formula & symmetry & case & functional & result \\
\hline
Zr2AuAg & Cmmm & - & DFT (r2SCAN) & crystallographic density Dx 10.38 g/cm³; ⟨dNN⟩ 3.012 Å; a 6.069 Å; cell parameter along the b axis 8.439 Å; length of lattice vector c 3.044 Å; mean distance d_avg of the 12 nearest atoms from the Ag site 3.021 Å \\
Cu4AuHf & F-43m & -1% equibiaxial strain in (001) & DFT (r2SCAN) & crystallographic density Dx 12.93 g/cm³; ⟨dNN⟩ 2.547 Å; d_min(Au–first shell) 2.831 Å; maximum distance from Au to its first-shell neighbors 2.972 Å; strain along the (001) plane normal 0.935 % \\
AlRhCuNb & P4mm & - & DFT (r2SCAN) & crystallographic density Dx 8.395 g/cm³; ⟨dNN⟩ 2.596 Å; a 2.894 Å; length of lattice vector c 6.764 Å; mean distance d_avg of the 13 nearest atoms from the Cu site 2.756 Å \\
NbTa2B4 & Immm & - & DFT (r2SCAN) & crystallographic density Dx 11.41 g/cm³; ⟨dNN⟩ 2.068 Å; a 3.137 Å; cell parameter along the b axis 3.296 Å; length of lattice vector c 14.02 Å; mean distance d_avg of the 12 nearest atoms from the Nb site 2.465 Å \\
Sn5SSe2Te2 & R3m & - & DFT (PBEsol) & crystallographic density Dx 6.268 g/cm³; ⟨dNN⟩ 2.994 Å; a 4.278 Å; length of lattice vector c 52.09 Å; mean distance d_avg of the 6 nearest atoms from the Sn site 3.022 Å \\
MoTaTi6Ge4 & C2/m & - & DFT (r2SCAN) & crystallographic density Dx 7.512 g/cm³; ⟨dNN⟩ 2.690 Å; a 8.446 Å; cell parameter along the b axis 7.025 Å; length of lattice vector c 6.706 Å; lattice parameter β (conventional cell) 108.3 degrees \\
AlZn2CuS4 & I-42m & - & DFT (r2SCAN) & crystallographic density Dx 3.826 g/cm³; ⟨dNN⟩ 2.287 Å; a 5.342 Å; length of lattice vector c 10.63 Å; mean distance d_avg of the 4 nearest atoms from the Al site 2.265 Å \\
LaCu3Si & P4mm & - & DFT (r2SCAN) & crystallographic density Dx 6.902 g/cm³; ⟨dNN⟩ 2.552 Å; a 4.163 Å; length of lattice vector c 4.965 Å; mean first-shell distance at the Cu site 2.394 Å \\